First-principles data

Within RPBE at r2SCAN's lattice, the S_O–Mg_Si center in α-quartz silicon dioxide (P3221, #154) (charge +2, C1 symmetry, local vibrational mode: the only one, mainly a stretch of O-S, in a phonon gap) (remark: its lab check passed, but had no case like this; may lie within the host's longitudinal optical band) is found to have a wave number within the harmonic approximation of 846 1/cm.